Computed values

With HSE06 hybrid DFT, we obtain for a (100)-oriented monoclinic Pd3Ni7 surface in C2/m, #12 (12.7 Å film) (remark: doubtful: the cells may be in different spin or electronic states, so their differences needn't come from the stated change) a density of states within about 0.2 eV of the Fermi level of 0.255 states/eV per atom, a spin polarisation near the Fermi level of -22.25 % and a largest spin moment on one atom of 1.157 μB. Calculations on a (100)-oriented orthorhombic Fe2PdAl2B2 surface in Cmmm, #65 (5.8 Å film) with DFT (PBEsol) yield a density of states within about 0.2 eV of the Fermi level of 0.632 states/eV per atom, a spin polarisation near the Fermi level of -14.62 % and a largest spin moment on one atom of 1.012 μB. With r2SCAN+D3(BJ), we obtain for hexagonal Sc2ZrO in P63/mmc, #194 a density of states within about 0.2 eV of the Fermi level of 0.762 states/eV per atom. With rev-vdW-DF2, we obtain for a (10-10)-oriented trigonal NbW2 surface in P-3m1, #164 (3.9 Å film) a density of states within about 0.2 eV of the Fermi level of 1.103 states/eV per atom. Calculations on a (010)-oriented orthorhombic Ta5Pd surface in Cmmm, #65 (20.2 Å film) with optB88-vdW yield a density of states within about 0.2 eV of the Fermi level of 0.998 states/eV per atom. Calculations on a (010) film of CuGeSiP3 (about 8 Å thick (on the ordered crystal's own axes)) with DFT-LDA yield a density of states within about 0.2 eV of the Fermi level of 0.252 states/eV per atom. Calculations on the (010) surface of WVO4 in Pmn21 (9.4 Å film) with MVS yield a density of states within about 0.2 eV of the Fermi level of 0.390 states/eV per atom, a spin polarisation near the Fermi level of 81.10 % and a largest spin moment on one atom of 1.748 μB. Calculations on a (110)-oriented tetragonal Zr3Mn2Au surface in P4/mmm, #123 (8.9 Å film) with r2SCAN meta-GGA yield a density of states within about 0.2 eV of the Fermi level of 0.792 states/eV per atom, a spin polarisation near the Fermi level of -1.81 % and a largest spin moment on one atom of 3.658 μB. With HSE12, we obtain for the (010) surface of ZrMnP in Pnma (5.4 Å film) a density of states within about 0.2 eV of the Fermi level of 0.310 states/eV per atom, a spin polarisation near the Fermi level of 41.74 % and a largest spin moment on one atom of 3.936 μB. With DFT (PBEsol), we obtain for a (110)-oriented tetragonal Zr2AuAg surface in P4mm, #99 (4.9 Å film) a density of states within about 0.2 eV of the Fermi level of 1.161 states/eV per atom. With DFT (PBEsol), we obtain for the (100) surface of CoPt4Ni4 in I4/mmm (11.9 Å film) a density of states within about 0.2 eV of the Fermi level of 1.536 states/eV per atom, a spin polarisation near the Fermi level of -62.60 % and a largest spin moment on one atom of 2.025 μB. With r2SCAN meta-GGA, we obtain for a (110)-oriented tetragonal VW2Cr3 surface in P4/mmm, #123 (8.4 Å film) a density of states within about 0.2 eV of the Fermi level of 0.823 states/eV per atom. With WC, we obtain for a (100)-oriented tetragonal MnAuAg surface in I4mm, #107 (8.3 Å film) a density of states within about 0.2 eV of the Fermi level of 0.455 states/eV per atom, a spin polarisation near the Fermi level of -35.26 % and a largest spin moment on one atom of 4.023 μB. With BEEF-vdW, we obtain for tetragonal Rh5Pt2 in I4/mmm, #139 a density of states within about 0.2 eV of the Fermi level of 1.521 states/eV per atom. With r2SCAN+rVV10, we obtain for L12 NbRh3 a density of states within about 0.2 eV of the Fermi level of 0.516 states/eV per atom and a mean Fermi velocity of 5.566 10⁵ m/s. With r2SCAN meta-GGA, we obtain for a (11-20)-oriented hexagonal SrPtZn surface in P-6m2, #187 (6.5 Å film) a density of states within about 0.2 eV of the Fermi level of 0.371 states/eV per atom. With r2SCAN meta-GGA, we obtain for Fe4Ni3 in R3m a density of states within about 0.2 eV of the Fermi level of 0.874 states/eV per atom, a spin polarisation near the Fermi level of -69.51 % and a largest spin moment on one atom of 2.940 μB. With DFT-LDA, we obtain for a (100)-oriented tetragonal BaMgPt2Al surface in I-4m2, #119 (4.3 Å film) (remark: doubtful) a density of states within about 0.2 eV of the Fermi level of 0.516 states/eV per atom. With r2SCAN+SOC, we obtain for the (110) surface of RhPt2Al3 in P4/mmm (6.2 Å film) a density of states within about 0.2 eV of the Fermi level of 0.430 states/eV per atom. Calculations on a (11-20)-oriented rhombohedral Ti2CSb surface in R-3m, #166 (4.8 Å film) with DFT (PBEsol) yield a density of states within about 0.2 eV of the Fermi level of 0.905 states/eV per atom. Calculations on a (100)-oriented tetragonal LaRhNiSi2 surface in I-4m2, #119 (4.1 Å film) with r2SCAN meta-GGA yield a density of states within about 0.2 eV of the Fermi level of 0.838 states/eV per atom. With DFT (PBEsol), we obtain for a (10-10)-oriented hexagonal Mg3Y3IrPt2 surface in P-62m, #189 (12.6 Å film) a density of states within about 0.2 eV of the Fermi level of 0.671 states/eV per atom. With LDA (VWN), we obtain for a (311)-oriented body-centered cubic gold surface (12.2 Å film) a density of states within about 0.2 eV of the Fermi level of 0.286 states/eV per atom. With rVV10, we obtain for a two-dimensional crystal of monoclinic ZrMoTe4 in Cm, #8 (2 layers) (remark: doubtful: the average over energy may be far from the value at the Fermi level itself, and can even change the other way) a density of states within about 0.2 eV of the Fermi level of 0.703 states/eV per atom. With r2SCAN meta-GGA, we obtain for a (10-10)-oriented hexagonal HfNiGe surface in P63mc, #186 (7.0 Å film) a density of states within about 0.2 eV of the Fermi level of 0.711 states/eV per atom. Calculations on a (101)-oriented tetragonal PtIn2 surface in I4/mcm, #140 (4.2 Å film) with HSE06 hybrid DFT yield a density of states within about 0.2 eV of the Fermi level of 0.545 states/eV per atom. With HSE06 hybrid DFT, we obtain for a (100) surface slab of LaPdGaAl2 (about 9 Å thick ({100} on the underlying tetragonal axes)) a density of states within about 0.2 eV of the Fermi level of 0.529 states/eV per atom. With r2SCAN+SOC, we obtain for a (110)-oriented tetragonal ScZrRuGa surface in P4mm, #99 (11.5 Å film) a density of states within about 0.2 eV of the Fermi level of 0.618 states/eV per atom. Calculations on a (111) slab of cubic platinum(II,IV) oxide (Pt3O4) in Pm-3n, #223 (8.1 Å film) with SOGGA yield a density of states within about 0.2 eV of the Fermi level of 0.848 states/eV per atom. Calculations on a (010)-oriented monoclinic Au3GaSn surface in P21/m, #11 (6.3 Å film) with r2SCAN meta-GGA (remark: doubtful) yield a density of states within about 0.2 eV of the Fermi level of 0.352 states/eV per atom. Calculations on a (110)-oriented tetragonal Ag3CuAl3 surface in I4mm, #107 (8.4 Å film) with vdW-DF-cx yield a density of states within about 0.2 eV of the Fermi level of 0.309 states/eV per atom. With r2SCAN+rVV10, we obtain for the (10-11) surface of Ni3Ge2 in R-3m (8.3 Å film) a density of states within about 0.2 eV of the Fermi level of 0.614 states/eV per atom.